Computed values

Task: estimate the r2SCAN molecular dynamics result for one impact of a neutral 25 eV H atom on amorphous SiO2 with a free OH surface concentration of 1.4 × 10¹⁴ cm⁻² (at normal incidence, lateral offsets 0.34 Å from O (0.6 Å down from the top) and 1.46 Å from Si (1.2 Å down from the top), surface at 0 K) (remark: not checked against measurements; the slab is thin for this impact; one trajectory, not a mean; a learned potential made the glass).
Answer: number of substrate bonds left broken 0.00